Simulation summary

C15 Al$_{2}$Ca (Fd-3m), r2SCAN structure by LAK + Boltzmann transport with a constant mean free path (remark: not checked against measurements) -> transverse ordinary magnetoresistance Δρ/ρ$_{0}$ (three-axis mean, B × mean free path = 100 T·nm) 1.6 %, transverse ordinary magnetoresistance Δρ/ρ$_{0}$ (three-axis mean, B × mean free path = 1000 T·nm) 45 %, orbital Δρ$_{∥}$/ρ$_{0}$ averaged over three axes at Bℓ = 100 T·nm 0.70 %, orbital Δρ$_{∥}$/ρ$_{0}$ averaged over three axes at Bℓ = 1000 T·nm 13 %
Zr2Ga3 (Fdd2), r2SCAN structure, axes c < a < b by PBEsol + Boltzmann transport with a constant mean free path (remark: not checked against measurements) -> transverse ordinary magnetoresistance Δρ/ρ$_{0}$ (three-axis mean, B × mean free path = 100 T·nm) 1.4 %, transverse ordinary magnetoresistance Δρ/ρ$_{0}$ (three-axis mean, B × mean free path = 1000 T·nm) 37 %, orbital Δρ$_{∥}$/ρ$_{0}$ averaged over three axes at Bℓ = 100 T·nm 0.51 %, orbital Δρ$_{∥}$/ρ$_{0}$ averaged over three axes at Bℓ = 1000 T·nm 14 %
Al$_{3}$Os$_{2}$ (I4/mmm), r2SCAN structure by r²SCAN + Boltzmann transport with a constant mean free path (remark: not checked against measurements) -> transverse ordinary magnetoresistance Δρ/ρ$_{0}$ (three-axis mean, B × mean free path = 100 T·nm) 0.46 %, transverse ordinary magnetoresistance Δρ/ρ$_{0}$ (three-axis mean, B × mean free path = 1000 T·nm) 22 %, orbital Δρ$_{∥}$/ρ$_{0}$ averaged over three axes at Bℓ = 100 T·nm 0.12 %, orbital Δρ$_{∥}$/ρ$_{0}$ averaged over three axes at Bℓ = 1000 T·nm 7.0 %
B$_{3}$Ru$_{7}$ (P6$_{3}$mc), r2SCAN structure by PBEsol + Boltzmann transport with a constant mean free path (remark: not checked against measurements) -> transverse ordinary magnetoresistance Δρ/ρ$_{0}$ (three-axis mean, B × mean free path = 100 T·nm) 4.0 %, transverse ordinary magnetoresistance Δρ/ρ$_{0}$ (three-axis mean, B × mean free path = 1000 T·nm) 77 %, orbital Δρ$_{∥}$/ρ$_{0}$ averaged over three axes at Bℓ = 100 T·nm 1.7 %, orbital Δρ$_{∥}$/ρ$_{0}$ averaged over three axes at Bℓ = 1000 T·nm 23 %